First-principles data

According to r²SCAN, trigonal Ni2RhZn6 in P-3m1 has an ε_2^inter(0.5 eV) of 94, an ε_2^inter(0.75 eV) of 42, an ε_2^inter(1 eV) of 25, an ε_2^inter(1.25 eV) of 24, an ε_2^inter(1.5 eV) of 20 and an ε_2^inter(2 eV) of 18.
At the r²SCAN level, hexagonal Sc2Zn6Si3 in P-62m shows a mean Bader charge on scandium atoms of 1.55 e, a mean Bader charge on zinc atoms of -0.05 e and a mean Bader charge on silicon atoms of -0.93 e.
At the r²SCAN level, hexagonal LaCo6Sn4 in P-6m2 shows a (ρλ)_max (worst transport axis) of 30.2 ×10⁻¹⁶ Ω m² and a degree of transport spin polarisation of 89 %.
At the r2SCAN+rVV10 level, monoclinic K2Pb2US6 in C2/m shows an electric field gradient V_zz at K of -1.09 ×10²¹ V/m², a (V_xx − V_yy)/V_zz at the K site of 0.72, a K quadrupolar coupling magnitude of 1.58 MHz, a frequency of the uppermost K NQR line of 0.858 MHz, an electric field gradient V_zz at Pb of 5.19 ×10²¹ V/m² and a (V_xx − V_yy)/V_zz at the Pb site of 0.37.